Simulation summary

compound; system; functional; remark; result
near-interface oxygen vacancy in a-Al2O3/a-InGaZn4O7; distance from interface 1 into the amorphous Al2O3: 0.1 Å; HISS; "one site in one model; a metastable level in HSE06; the same calculation in HSE06 missed its lab check"; Et − Ev (+1/0), a-InGaZn4O7 2.85 eV
an O vacancy near the interface of amorphous HfO2 on amorphous InGaZn4O7; 6.6 Å into the amorphous InGaZn4O7 from interface 2, at a site bonded to 1 Ga + 1 In + 2 Zn; TASK; "one site in one model; the glass itself may hold the carrier; a lower structure may be missing; the same calculation in HSE06 missed its lab check"; Et − Ev (+2/0), a-InGaZn4O7 1.67 eV